- intermetallic NiFe (space group Fmmm, No. 69), +2% uniaxial strain along [100], other dimensions held: PBEsol mean nearest-neighbour distance 2.457 Å, minimum first-shell coordination distance d_min of Fe 2.441 Å, longest Fe bond length in the first coordination shell 2.647 Å
- barium copper tungsten oxide Ba₂CuWO₆ (space group Fm3̄m, No. 225), +2.4% shear strain between [110] and [001]: PBEsol mean nearest-neighbour distance 2.131 Å, minimum first-shell coordination distance d_min of W 1.933 Å, longest W bond length in the first coordination shell 1.933 Å
- PbFI, nanosheet, +0.75% biaxial strain in its plane: PBE mean nearest-neighbour distance 2.861 Å, thickness between the outermost atoms 6.190 Å, minimum first-shell coordination distance d_min of I 3.412 Å, longest I bond length in the first coordination shell 3.754 Å
- In3GaP4 (space group R3m), +2% uniaxial strain along [0001], other dimensions held: PBE mean nearest-neighbour distance 2.519 Å, minimum first-shell coordination distance d_min of Ga 2.412 Å, longest Ga bond length in the first coordination shell 2.502 Å
- yttrium gallium nitride YGa₃N₄ (space group Cmmm, No. 65), on the lattice of YSc3N4: PBE mean nearest-neighbour distance 2.255 Å, average of the 6 shortest interatomic distances from the Ga site 2.284 Å
- magnesium tin selenide Mg₂SnSe₃ (space group Immm, No. 71), on the lattice of Mg2SnS3: PBEsol mean nearest-neighbour distance 2.632 Å, average of the 6 shortest interatomic distances from the Se site 2.711 Å
- niobium carbide Nb₃C₂ (space group P6₃/mmc, No. 194), on the lattice of Zr3C2: r2SCAN mean nearest-neighbour distance 2.230 Å, first-shell ⟨d⟩ at the Nb site 2.288 Å
- PtPdSi (space group P3m1), +3% shear strain between [1-100] and [0001]: PBE mean nearest-neighbour distance 2.435 Å, minimum first-shell coordination distance d_min of Pt 2.409 Å, longest Pt bond length in the first coordination shell 2.497 Å
- cadmium iodide CdI₂, nanosheet, +1% biaxial strain in its plane: r2SCAN mean nearest-neighbour distance 3.023 Å, thickness between the outermost atoms 3.401 Å, minimum first-shell coordination distance d_min of I 3.023 Å, longest I bond length in the first coordination shell 3.023 Å
- zirconium niobium germanide ZrNbGe₄ (space group F222, No. 22), on the lattice of TiNbGe4: r2SCAN mean nearest-neighbour distance 2.621 Å, average of the 10 shortest interatomic distances from the Zr site 2.801 Å
- WMo₄As₃P₂ (space group Cm, No. 8), +2% biaxial strain in the (010) plane, other dimensions held: PBE mean nearest-neighbour distance 2.518 Å, minimum first-shell coordination distance d_min of Mo 2.492 Å, longest Mo bond length in the first coordination shell 2.641 Å
- Zn2BiNbN4 (space group Pm), +1.5% biaxial strain in the (010) plane, other dimensions held: PBEsol mean nearest-neighbour distance 2.017 Å, minimum first-shell coordination distance d_min of N 1.811 Å, longest N bond length in the first coordination shell 2.357 Å
- Ta2NiO5, sheet: PBEsol mean nearest-neighbour distance 1.912 Å, thickness between the outermost atoms 4.048 Å, lattice parameter along the a axis 3.068 Å, b 12.04 Å, first-shell ⟨d⟩ at the O site 2.089 Å
- ordered W₀.₅Mo₀.₅Si₂ (space group C2/m, No. 12), +2.25% biaxial strain in the (001) plane, other dimensions held: PBE mean nearest-neighbour distance 2.644 Å, minimum first-shell coordination distance d_min of W 2.650 Å, longest W bond length in the first coordination shell 2.694 Å
- ZrTiN2O (space group Cm), +1.6% uniaxial strain along [100], other dimensions held: PBEsol mean nearest-neighbour distance 2.042 Å, minimum first-shell coordination distance d_min of Zr 2.092 Å, longest Zr bond length in the first coordination shell 2.541 Å
- ordered Hf₀.₅Ti₀.₅I₄ (space group P2, No. 3), +1% uniaxial strain along [100], other dimensions held: PBE+D3(BJ) mean nearest-neighbour distance 2.710 Å, minimum first-shell coordination distance d_min of Ti 2.579 Å, longest Ti bond length in the first coordination shell 2.952 Å
- ZrSnS3Se (space group P3m1), on the lattice of WSnS3Se: PBE+D3(BJ) mean nearest-neighbour distance 2.560 Å, average of the 6 shortest interatomic distances from the Zr site 2.588 Å
- NbWS2Se2, sheet, +1.5% biaxial strain in its plane: PBE mean nearest-neighbour distance 2.491 Å, thickness between the outermost atoms 3.465 Å, minimum first-shell coordination distance d_min of S 2.400 Å, longest S bond length in the first coordination shell 2.561 Å
- niobium telluride NbTe₂, nanosheet: PBE mean nearest-neighbour distance 2.817 Å, thickness between the outermost atoms 3.686 Å, lattice parameter along the a axis 3.690 Å, average of the 3 shortest interatomic distances from the Te site 2.817 Å
- Pb2Si3C3Sn2 (space group R3m), on the lattice of Ge2Si3C3Sn2: rev-vdW-DF2 mean nearest-neighbour distance 2.109 Å, first-shell ⟨d⟩ at the Pb site 2.769 Å
- silver copper sulfide AgCuS (space group Cmcm, No. 63), +2.4% uniaxial strain along [100], other dimensions held: r2SCAN mean nearest-neighbour distance 2.332 Å, minimum first-shell coordination distance d_min of Cu 2.280 Å, longest Cu bond length in the first coordination shell 2.315 Å
- ZrSnS₂Se₂, nanosheet, +3% biaxial strain in its plane: PBE mean nearest-neighbour distance 2.585 Å, thickness between the outermost atoms 3.165 Å, minimum first-shell coordination distance d_min of S 2.473 Å, longest S bond length in the first coordination shell 3.313 Å
- CaCu5 (space group P6/mmm), on the lattice of YCu5: PBEsol mean nearest-neighbour distance 2.533 Å, average of the 18 shortest interatomic distances from the Ca site 3.083 Å
- Al₈Te₂Se₅S (space group Pm, No. 6), +4.5% uniaxial strain along [100], other dimensions held: PBE+D3(BJ) mean nearest-neighbour distance 2.484 Å, minimum first-shell coordination distance d_min of Se 2.471 Å, longest Se bond length in the first coordination shell 2.549 Å
- Pt2SiO4 (space group Fd-3m), on the lattice of Ni2SiO4: PBEsol mean nearest-neighbour distance 1.725 Å, average of the 6 shortest interatomic distances from the Pt site 2.104 Å
- WMoSe4 (space group P21/m), +2.4% uniaxial strain along [100], other dimensions held: PBE+D3(BJ) mean nearest-neighbour distance 2.546 Å, minimum first-shell coordination distance d_min of Mo 2.508 Å, longest Mo bond length in the first coordination shell 2.834 Å
- Cu2InGaO4 (space group P-3m1), on the lattice of Cu2InAlO4: PBE mean nearest-neighbour distance 1.907 Å, average of the 6 shortest interatomic distances from the Ga site 2.041 Å
- ZnGeN₂ (space group P3m1, No. 156), on the lattice of ZnSiN2: PBE mean nearest-neighbour distance 1.841 Å
- AlCNi₃ (space group Pm3̄m, No. 221), on the lattice of MgCNi3: PBE mean nearest-neighbour distance 2.068 Å, average of the 12 shortest interatomic distances from the Al site 2.701 Å
- B2 CoAl, on the lattice of CoFe: PBEsol mean nearest-neighbour distance 2.424 Å, average of the 8 shortest interatomic distances from the Al site 2.424 Å
- strontium nitride Sr₂N (space group R3̄m, No. 166), on the lattice of Ba2N: r2SCAN+D3(BJ) mean nearest-neighbour distance 2.671 Å, average of the 3 shortest interatomic distances from the Sr site 2.671 Å
- ordered Hf₀.₅Ti₀.₅O₂ (space group Pc, No. 7), on the lattice of HfZrO4: r2SCAN mean nearest-neighbour distance 1.931 Å, average of the 7 shortest interatomic distances from the Ti site 2.165 Å